Calculations on a surface Al atom (bonded to 3 O, and to Cl of the adsorbate; 0.2 Å below the adsorbate-free surface's top heavy atom) beside intact adsorbed BCl3 on bare a-Al₂O₃ (at a coverage of 0.90/nm²) with r2SCAN ΔSCF on r2SCAN+rVV10 geometries (remark: its lab check passed, but had no case like this; one small patch, and a learned potential made the glass; at best metastable, as a reacted form is lower; a bond of the surface opens) yield a core-level Al 2p3/2 binding-energy shift (relative to the substrate's own line) of -0.54 eV, an initial-state part of the Al 2p3/2 shift (relative to the substrate's own line) of -0.80 eV and a final-state (screening) part of the Al 2p3/2 shift (relative to the substrate's own line) of 0.26 eV. With r2SCAN ΔSCF on r2SCAN+rVV10 geometries, we obtain for a surface Al atom (bonded to F and 3 N; 1.7 Å below the adsorbate-free surface's top heavy atom; one of 2 alike) beside intact adsorbed SiCl4 on AlN(0001), with three F for every four top Al atoms (coverage 1.00 per nm²) (remark: its lab check passed, but had no case like this; the slab has an unscreened polarization field; the slab's own field lowers the top's lines by roughly 0.55 eV against the substrate's; at best metastable, as a reacted form is lower; a bond of the surface opens) a core-level Al 2p3/2 binding-energy shift (relative to the substrate's own line) of -0.48 eV and an initial-state part of the Al 2p3/2 shift (relative to the substrate's own line) of -0.89 eV.